formula; symmetry; functional; me* [m_e]
InAsF6; R-3; HSE06; 0.71